Computed values

We ran PBEsol on Pt₂ZrGeN₄ (Cm) and found that its average distance from the Pt site to its 3 nearest neighbors is 2.079 Å.